DFT results

## Y2Sc3InP6 in Cm
DFT (PBE) results
formation energy per atom: -1.22 eV per atom